- rhombohedral InCrO2 (#166), (11-20)-plane biaxial strain: +0.5%: HSE06 volume 12.7 Å3/atom
- trigonal ZrP2O6F2 (#164), (0001)-plane biaxial strain: +2%: r²SCAN+D3(BJ) frequency of the lowest Γ-point optical mode (negative values denote imaginary frequencies) 55.24 cm^-1